Calculated properties

BAs (F-43m) with Ge on 6.25% of the B sites (2.3×10²¹ cm⁻³), periodic array of neutral dopants, at the undoped r2SCAN lattice, site symmetry -43m | r²SCAN (remark: not checked against measurements) | average bond length around Ge 2.321 Å | magnitude of the Ge off-centring from the lattice site 0.00 Å | mean undoped-host bond length at the substitution site 2.072 Å